amorphous MoO3 with 4.1 OH per nm² (a model of molybdenum's native oxide) versus amorphous SiO2 with 4.1 OH per nm², initial uptake of MoCl5 after the inhibitor butanethiol (100 Pa; a layer with a one-molecule gap in each cell wherever it stays), precursor at 10 Pa | transition-state theory on optB88-vdW//r²SCAN+rVV10 (no better than guessing on published processes) (remark: r2SCAN+rVV10 missed its lab check on sticking probabilities; first steps on ideal surfaces, not a film's selectivity; one patch of a glass that a learned potential made; the slab has a lower form; this approach missed its lab check on selectivity; uptake on SiO2 may be too low; uptake on oxidised Mo is rough) | log₁₀ of the uptake selectivity ratio, oxidized Mo over SiO2, at 250 °C 0.0 | log₁₀ of the uptake selectivity ratio, oxidized Mo over SiO2, at 400 °C 0.1